Calculated properties

Q: What does harmonic phonons in HSE06 (with PBEsol+U's Born charges) give for Eu1 K3 O8 V2 (P21/m, No. 11)?
A: The root-mean-square displacement of V along one axis at 298 K by HSE06 is 0.088 Å and the mean frequency of V's vibrations by HSE06 is 431 cm⁻¹.